First-principles data

| Compound | Symmetry | System | Theory | Mean density of states in a window of roughly ±0.4 eV centred on EF [states/eV per atom] |
|---|---|---|---|---|
| Sc8As4S3 | C2/m | neutral Sc vacancy (next to 2 As and 3 S), 30-atom cell | AM05 | 0.416 |
| TiTaNi2Si2 | Amm2 | neutral Ti vacancy, 24-atom cell | rev-vdW-DF2 | 0.698 |
| Au₁₂Cu₃Zn | P4/mmm | neutral Cu-on-Au antisite (site 5 of 5), 32-site supercell | r2SCAN+SOC | 0.288 |
| NbS (niobium monosulfide) | P3̄m1 | Bi dopant on a Nb site, site fraction 1/18 | SG4 | 0.602 |